Computed values

crystal	symmetry	case	theory	remark	defect formation energy [eV]
trigonal Bi$_3$Sb$_3$Te$_4$Se$_2$	P3m1	neutral missing Sb atom (site 1 of 3), 36-atom cell, μ$_i$ = μ$_i$(pure element)	SevenNet-l3i5+D3(BJ) (machine-learned potential)	-	0.86
rhombohedral BeK$_4$PAs	R3m	neutral P-on-Be antisite, 28-atom cell, μ$_i$ = μ$_i$(pure element)	MACE-MPA-0 (machine-learned potential)	-	0.32
orthorhombic GaInAsP	Pmm2	neutral missing P atom (next to 4 Ga), 24-atom cell, μ$_i$ = μ$_i$(pure element)	optB86b-vdW	doubtful: it includes the strain energy of another functional's geometry	2.50
Ti2NbCN2	P3m1	neutral C vacancy, 24-atom cell, from the pure elements	PBEsol	-	0.98
rhombohedral Hf$_4$N$_3$	R3m	neutral missing Hf atom (site 1 of 4), supercell of 28 atoms, under hafnium-rich conditions	PET-OMat-S (machine-learned potential)	-	3.05
rhombohedral SnSi$_6$Ge$_7$	R3	neutral Sn-on-Si antisite (site 1 of 2), 28-atom cell, μ$_i$ = μ$_i$(pure element)	PBEsol	-	0.22
monoclinic GeSi$_2$	C2/m	neutral missing Si atom (next to 2 Ge and 2 Si), -3% equibiaxial strain in (001) ∥ cubic {311}, supercell size: 36 atoms, μ at the Ge-rich limit	PBE+D3(BJ)	doubtful: it includes the strain energy of another functional's geometry	2.24
WMoGe2Si2	Cm	neutral Si vacancy (next to 5 Ge, 3 Mo and 2 W), 36-atom cell, from the pure elements	PET-MAD-S 1.6 (machine-learned potential)	-	1.34
rhombohedral AlGa$_2$InO$_6$	R3	neutral In-on-Ga antisite (site 2 of 2), 40-atom cell, μ$_i$ = μ$_i$(pure element)	PET-OMat-S (machine-learned potential)	-	1.01
CdZn4S5	Cm	neutral Zn vacancy (site 4 of 4), 30-atom cell, from the pure elements	MACE-MPA-0+D3(BJ) (machine-learned potential)	-	3.96
ZrTiN2	Pmmn	neutral N vacancy (next to 2 Ti and 4 Zr), 32-atom cell, from the pure elements	PBE	-	2.95
trigonal PtTe$_2$	P-3m1	neutral Pt self-interstitial, supercell of 27 atoms, under tellurium-rich conditions	PBEsol	-	2.44